First-principles data

r2SCAN gives hexagonal indium(III) nitride (P63mc, #186) (B4 structure) a lattice parameter a of 3.547 Å and a lattice constant c of 5.722 Å.
r²SCAN-D4//ωB97X-D3(BJ) gives the gas-phase reaction Ti(N(CH3)2)4 + SiH3NHSiH3 → Ti(N(SiH3)2)(N(CH3)2)3 + HN(CH3)2 (second reactant: a molecular model of an imide bridge; surface modeled: silicon nitride) (remark: not checked against measurements) a heat of reaction ΔH at 298 K of -24.9 kJ/mol.
BEEF-vdW on rev-vdW-DF2 geometries gives an ordered monolayer of the alcohol C10H5F17O (R-OH → RO* + ½ H2, R = 1H,1H,2H,2H-perfluorodecyl) on bare Ru(0001) (2.27 molecules per nm², 1 per cell) (remark: this kind of calculation missed its lab check; such changes were mostly too negative) a work function shift relative to the uncoated surface of 0.06 eV.
B3LYP-D4/C-PCM predicts that the second transition state in the aqueous cleavage of the B-O bond of BF2-OSi(OH)3 (a cluster model of borosilicate glass) by HF with H3PO4 (3 further explicit waters, etchant at 1 mol/L, its parts already together, associative path; at this point: H transfer) has a B–O distance to the leaving group of 1.506 Å and an imaginary frequency magnitude of 300 cm-1.
PBEsol on HSE06 geometries predicts that W on Zr's site in monoclinic ZrO2 (P21/c) (charge +1, spin 1/2, about C1 symmetry, nucleus: O with 1 W at 1.95 Å and 2 Zr at 2.13 to 2.24 Å, 1.95 Å from the atom with the most spin) has a ¹⁷O Fermi contact term of 1.44 MHz, a ¹⁷O dipolar hyperfine coupling T (A∥ = a_iso + 2T) of -4.77 MHz, an electric quadrupole interaction constant eQV_zz/h of O-17 of -2.31 MHz and a N↑ − N↓ in the atom's Voronoi cell of 0.035 electrons.
rev-vdW-DF2 gives CO2 adsorbed on Rh(211) precovered with 9.4 CO per nm² (1.07 nm² cell) a total net Bader charge summed over the adsorbate atoms of 0.00 e, a change in work function due to adsorption of -0.03 eV and a harmonic ν_max of the adsorbate of 2344 cm-1.
ωB97X-D3(BJ) gives the reaction NbBr5(g) + SiH2Cl2(g) → Nb(SiHCl2)Br4(g) + HBr(g) a H-Br distance (new bond, second product) of 1.42 Å and a second-product Mayer bond order for the newly created H–Br bond of 0.99.
HSE06 (relaxed in HSE06) + transition-state theory with r²SCAN prefactors gives vacant O site in amorphous In–Ga oxide (In:Ga = 2:1) (N = 180 atoms, sample 7) (remark: a learned potential made the glass; not checked against measurements; corrected for the glass's own relaxation) a lg(D_0 / cm² s⁻¹), charge state +2, Arrhenius fit over 100–400 °C of -0.8.
RPBE on r²SCAN geometries predicts that Nb diffusion via vacancies in trigonal Al3Ni2 (P-3m1, #164) (Al-site species + V_Al pair, chemical-potential range cut off by elemental precipitation or spontaneous vacancies, stability against other compounds not imposed) (remark: the same calculation in r2SCAN missed its lab check; a structure wasn't relaxed in its final electronic state; an upper bound; diffusion in real samples may be far faster) has a Q with thermal equilibrium vacancies (Ni-rich limit) of 2.28 eV and a Q with thermal equilibrium vacancies (Al-rich limit) of 3.27 eV.
r²SCAN+rVV10 predicts that one H2O molecule in amorphous GeSe2 (at one cell's lowest site, centred 2.52 Å from the nearest atom of the undisturbed glass, closest contact O to Ge 1.98 Å, at rest) (remark: a learned potential made the glass; bonds of the glass change) has a guest harm. vib. freq. (highest, glass fixed) of 3120 cm-1, an ω_harm of the guest (2nd highest mode, fixed host) of 2900 cm-1, an ω_harm of the guest (3rd highest mode, fixed host) of 1490 cm-1, a 4th highest harmonic frequency of the guest (host atoms fixed) of 910 cm-1, a 5th highest harmonic frequency of the guest (host atoms fixed) of 820 cm-1 and a 6th highest harmonic frequency of the guest (host atoms fixed) of 500 cm-1.
HSE06 gives N on O's site next to Sc on Hf's site in monoclinic HfO2 (P21/c) (charge +1, spin 1/2, on the O site with 3 Hf at a mean 2.08 Å, about C1 symmetry, nucleus: Hf with 6 O at 2.05 to 2.24 Å and 1 N at 2.22 Å, 2.22 Å from the atom with the most spin) (remark: the isotropic part lacks core polarization) a hafnium-177 hyperfine interaction tensor eigenvalue closest to zero of -17.6 MHz, a ¹⁷⁷Hf HFC principal value A_ii (second largest in magnitude) of -18.3 MHz and a largest-magnitude principal value of the ¹⁷⁷Hf hyperfine tensor of -20.8 MHz.
r²SCAN molecular dynamics gives one impact of a neutral 25 eV Ar atom on α-cristobalite SiO2(101) with 4.9 single silanols per nm², after adding 2.5 HCl per nm² (incident along the normal, on a line that passes 1.64 Å from O 0.3 Å below the top and 1.97 Å from H at the top, slab at 0 K, depths below the host's highest atom, negative above it) (remark: one trajectory, not a mean) an instantaneous separation r between the projectile and its nearest neighbour at 37 fs of 2.04 Å, an instantaneous separation r between the projectile and its nearest neighbour at 43.5 fs of 2.15 Å, an instantaneous separation r between the projectile and its nearest neighbour at 54.8 fs of 1.71 Å, an instantaneous separation r between the projectile and its nearest neighbour at 90.8 fs of 2.62 Å, an instantaneous separation r between the projectile and its nearest neighbour at 165.8 fs of 2.71 Å and an instantaneous separation r between the projectile and its nearest neighbour at 285.8 fs of 2.78 Å.
LAK on r²SCAN geometries predicts that an O atom (of a hydroxyl; neighbours Ga at 1.90 Å (which has 4 O), Ga at 1.93 Å (4 O); H at 1.000 Å; 1.0 Å from the defect) at interstitial H (charge +1; as a hydroxyl; nearest metals Ga at 2.4 Å, Zn at 2.5 Å, Ga at 2.5 Å, Ga at 2.6 Å and Zn at 3.3 Å) in amorphous gallium zinc oxide with an atomic Ga:Zn ratio of 2:1 (remark: such values missed their lab check; a learned potential made the glass) has a NQCC C_Q for ¹⁷O of 6.29 MHz and an asymmetry parameter η of the electric field gradient tensor of 0.49.
r²SCAN+rVV10 gives BaZrO3 (perovskite, 8 f.u. cell, 1 Ga in place of Zr, 1 F in place of O) (most stable configuration found, fully relaxed, P4 symmetry, pseudocubic a ≤ b ≤ c) (remark: this method missed its lab check; functionals disagree on whether it's polar) a polar soft-mode frequency ω_SM along a of 119 cm-1, a soft TO mode frequency for E ∥ b of 119 cm-1, a soft TO mode frequency for E ∥ c of 115 cm-1, a relative weight of the soft mode in the phonon part of the permittivity (E ∥ a) of 0.29, a ratio of the soft-mode dielectric strength to the ionic permittivity along b of 0.29 and a fractional soft-mode contribution to ε_ion along c of 0.46.
r2SCAN predicts that Ga diffusion via vacancies in tetragonal dititanium nitride (P42/mnm, #136) (occupying the Ti lattice site, associated with a missing Ti atom) has a μ(Ga) in the lowest-energy state of 0 Bohr magnetons, a relaxation volume in the lowest-energy state of -1.1 Å^3 and a nearest gallium-nitrogen separation in the lowest-energy state of 2.16 Å.
PBEsol on HSE06 geometries predicts that an Au interstitial in 4H-silicon carbide (4H polytype, charge 0, spin 1/2, about C1 symmetry, nucleus: Au with 3 C at 1.98 to 2.41 Å and 4 Si at 2.15 to 2.58 Å, part of the defect, 2.15 Å from the atom with the most spin) (remark: this charge is never the stable one) has a N↑ − N↓ in the atom's Voronoi cell of 0.007 electrons.